DFT-PBE run on monoclinic Ge2Hg3MgSe8 in C2, no. 5, +0.8% biaxial strain in the (001) plane finished: longest center-to-vertex distance in the Mg coordination polyhedron = 2.630 Å, ε_zz (z normal to the (001) plane) = -0.329 %
DFT-PBE run on monoclinic Cd2Mg2Se3Te in Cm, no. 8, +1.2% biaxial strain in the (001) plane finished: longest center-to-vertex distance in the Mg coordination polyhedron = 2.818 Å, ε_zz (z normal to the (001) plane) = -1.454 %
DFT-PBEsol run on Mg2CdZnO4 in C2/m, -2% biaxial strain in the (100) plane finished: longest center-to-vertex distance in the Mg coordination polyhedron = 2.215 Å, ε_zz (z normal to the (100) plane) = 1.614 %
DFT-PBEsol run on orthorhombic ordered Mg0.5Cd0.5F2 in Cmmm, no. 65 finished: longest center-to-vertex distance in the Mg coordination polyhedron = 2.051 Å
DFT-PBE run on karrooite (magnesium dititanate), -1% biaxial strain in the (001) plane finished: longest center-to-vertex distance in the Mg coordination polyhedron = 2.233 Å, ε_zz (z normal to the (001) plane) = 0.812 %
DFT-PBEsol run on monoclinic ordered Mg0.125Zn0.875Te in Pm, no. 6, +1.6% uniaxial strain along [100] finished: longest center-to-vertex distance in the Mg coordination polyhedron = 2.767 Å, average strain perpendicular to the loading direction = -0.453 %
DFT-r2SCAN run on MgSO4 in Cmcm, -0.5% biaxial strain in the (001) plane finished: longest center-to-vertex distance in the Mg coordination polyhedron = 2.129 Å, ε_zz (z normal to the (001) plane) = 0.370 %
DFT-PBE run on MgMnF4 in Cmmm, +1% uniaxial strain along [010] finished: longest center-to-vertex distance in the Mg coordination polyhedron = 2.057 Å, average strain perpendicular to the loading direction = -0.150 %
DFT-r2SCAN run on monoclinic ordered Mg0.5Zn0.5O in Cm, no. 8, at 4 GPa finished: longest center-to-vertex distance in the Mg coordination polyhedron = 1.953 Å, dilatation ΔV/V = -2.688 %
DFT-r2SCAN run on orthorhombic sodium magnesium fluoride (NaMgF3) in Pnma, no. 62, +2.25% biaxial strain in the (001) plane finished: longest center-to-vertex distance in the Mg coordination polyhedron = 2.014 Å
PBE+D3(BJ) run on monoclinic MgO3Sn2 in P21/m, no. 11, +1.2% uniaxial strain along [010] finished: longest center-to-vertex distance in the Mg coordination polyhedron = 2.044 Å, average strain perpendicular to the loading direction = -0.570 %
DFT-r2SCAN run on orthorhombic Mg3Se2SnTe2 in Pmmm, no. 47 finished: longest center-to-vertex distance in the Mg coordination polyhedron = 2.996 Å
DFT-PBE run on Mg3ZnO4 in C2/m, +1% biaxial strain in the (001) plane finished: longest center-to-vertex distance in the Mg coordination polyhedron = 2.153 Å, ε_zz (z normal to the (001) plane) = -0.661 %
DFT-PBEsol run on monoclinic Cd2Mg5O7 in C2/m, no. 12, -3% biaxial strain in the (001) plane finished: longest center-to-vertex distance in the Mg coordination polyhedron = 2.245 Å, ε_zz (z normal to the (001) plane) = 2.377 %
DFT-PBEsol run on thortveitite-type magnesium pyroarsenate, -1.6% uniaxial strain along [100] finished: longest center-to-vertex distance in the Mg coordination polyhedron = 2.137 Å, average strain perpendicular to the loading direction = 0.533 %
DFT-PBEsol run on monoclinic Mg4Pb4S7Se in Cm, no. 8, +1% biaxial strain in the (100) plane finished: longest center-to-vertex distance in the Mg coordination polyhedron = 2.636 Å, ε_zz (z normal to the (100) plane) = -1.026 %
DFT-r2SCAN run on orthorhombic FeMg3O8Si2 in Pmc21, no. 26, +1% biaxial strain in the (001) plane finished: longest center-to-vertex distance in the Mg coordination polyhedron = 2.219 Å, ε_zz (z normal to the (001) plane) = -0.834 %
DFT-PBE run on orthorhombic BiMg14Si in Amm2, no. 38 finished: longest center-to-vertex distance in the Mg coordination polyhedron = 3.353 Å
DFT-PBEsol run on orthorhombic GeMgO5Ti in Amm2, no. 38, +1.5% biaxial strain in the (100) plane finished: longest center-to-vertex distance in the Mg coordination polyhedron = 2.250 Å, ε_zz (z normal to the (100) plane) = -1.042 %
DFT-PBE run on monoclinic ordered Mg0.375Zn0.625O in Pm, no. 6, +1% biaxial strain in the (001) plane finished: longest center-to-vertex distance in the Mg coordination polyhedron = 2.016 Å, ε_zz (z normal to the (001) plane) = -1.381 %
DFT (LDA) run on orthorhombic CuMgZn in Imma, no. 74, +3.6% uniaxial strain along [100] finished: longest center-to-vertex distance in the Mg coordination polyhedron = 3.047 Å
DFT-r2SCAN run on monoclinic ordered Mg0.4Zn0.6O in Cm, no. 8, -1% biaxial strain in the (001) plane finished: longest center-to-vertex distance in the Mg coordination polyhedron = 1.963 Å, ε_zz (z normal to the (001) plane) = 1.314 %
DFT-PBE run on orthorhombic MgO7Zn6 in Imm2, no. 44 finished: longest center-to-vertex distance in the Mg coordination polyhedron = 1.988 Å
DFT-PBEsol run on orthorhombic BaLi4MgSi2 in Pmm2, no. 25, -3.6% biaxial strain in the (100) plane finished: longest center-to-vertex distance in the Mg coordination polyhedron = 3.272 Å, ε_zz (z normal to the (100) plane) = 1.691 %
DFT-PBE run on MgTiO3 in C2/m, +3% biaxial strain in the (001) plane finished: longest center-to-vertex distance in the Mg coordination polyhedron = 2.000 Å, ε_zz (z normal to the (001) plane) = -2.698 %
DFT-PBEsol run on orthorhombic Mg5O6Zn in Cmmm, no. 65, at 4 GPa finished: longest center-to-vertex distance in the Mg coordination polyhedron = 2.104 Å, dilatation ΔV/V = -2.282 %
DFT-PBEsol run on orthorhombic MgO5Zr2 in Cmcm, no. 63, -0.75% biaxial strain in the (001) plane finished: longest center-to-vertex distance in the Mg coordination polyhedron = 2.253 Å, ε_zz (z normal to the (001) plane) = 0.554 %
DFT-r2SCAN run on forsterite (Mg2SiO4) in Pnma, at 5 GPa finished: longest center-to-vertex distance in the Mg coordination polyhedron = 2.171 Å, dilatation ΔV/V = -3.437 %
DFT-PBE run on orthorhombic MgO3Zn2 in Cmc21, no. 36, -1.6% uniaxial strain along [010] finished: longest center-to-vertex distance in the Mg coordination polyhedron = 1.994 Å, average strain perpendicular to the loading direction = 0.548 %
DFT-PBEsol run on orthorhombic ordered Mg0.6Zn0.4S in Immm, no. 71, -3% uniaxial strain along [010] finished: longest center-to-vertex distance in the Mg coordination polyhedron = 2.614 Å, average strain perpendicular to the loading direction = 0.788 %
DFT-PBEsol run on monoclinic GeMg2N4Si in Pc, no. 7, at 5 GPa finished: longest center-to-vertex distance in the Mg coordination polyhedron = 2.088 Å, dilatation ΔV/V = -2.806 %
DFT-PBE run on MgH2MoO5 in P-1 finished: longest center-to-vertex distance in the Mg coordination polyhedron = 2.175 Å